Simulation summary

Within SevenNet-0 (machine-learned potential), Cu2FeSn (Amm2, No. 38) (remark: without LO-TO splitting) is found to have a top optical phonon of 219 cm-1.
Ti2TaCo3 (Cm, No. 8) was studied in r²SCAN (remark: doubtful: it includes the strain energy of another functional's geometry), where its energy of formation equals -0.04 eV/atom.
BaCaPt3O8 (R3m) was studied in revTPSS (remark: doubtful: it includes the strain energy of another functional's geometry), where its energy of formation equals -1.24 eV/atom.
MnFePd3Ni3 (Amm2, No. 38) was studied in GGA-PBE, where its net moment equals 1.20 μB/atom.
inverse perovskite strontium lithium hydride (Pm-3m, No. 221) was studied in PET-OMat-S (machine-learned potential) (remark: without LO-TO splitting), where its top optical phonon equals 1074 cm-1.
W3NbS8 (P-6m2, No. 187) ((0001) in-plane biaxial strain of -1.5%) was studied in PBE+D3(BJ) (remark: doubtful), where its density of states within about 0.4 eV of the Fermi level equals 0.189 states/eV per atom.
Within PET-OMat-S (machine-learned potential), Mo2WN3 (P-6m2, No. 187) is found to have a bulk modulus of 350 GPa.
Within AM05, ferrous fluoride (P42/mnm, No. 136) (remark: not the ground state) is found to have a density of states within about 0.2 eV of the Fermi level of 0.800 states/eV per atom, a spin polarisation near the Fermi level of -100 % and a largest spin moment on one atom of 3.660 μB. In experiments on it, the ordered moment is 4 μB (for Fe, 23 K).